First-principles data

When an In atom (bonded to 6 O at 2.12 to 2.24 Å) in amorphous indium gallium zinc oxide with an atomic ratio of In:Ga:Zn = 1:3:6 (quenched, defect-free, sample ID 5) is calculated with r2SCAN (remark: such values missed their lab check, which had only other elements; a learned potential made the glass), the ¹¹⁵In C_Q is -97 MHz and the asymmetry parameter η of the electric field gradient tensor is 0.06.